When Rb2KIrBr6 in Fm-3m, #225 is calculated with DFT (PBEsol), the hole mass (harmonic mean over directions) is 2.201 m_e, the elastic constant C11 is 44.50 GPa, the elastic constant C12 is 5.10 GPa, the elastic constant C44 is -0.14 GPa and the highest zone-centre vibration of the computed cell is 233.8 cm⁻¹.

When CuMg2AlS4 in I-42m, #121 is calculated with r2SCAN meta-GGA (remark: doubtful), the hole mass (harmonic mean over directions) is 1.808 m_e.

We ran DFT (PBEsol) on ZnSc4P4S in R3m, #160 and found that its hole mass (harmonic mean over directions) is 2.345 m_e, its shear modulus (Hill average) is 6.08 GPa, its Young's modulus (Hill average) is 17.70 GPa, its elastic constant C11 is 76.33 GPa and its elastic constant C12 is 52.78 GPa.

When SnGeS4 in P-42c is calculated with TASK, the hole mass (harmonic mean over directions) is 2.046 m_e.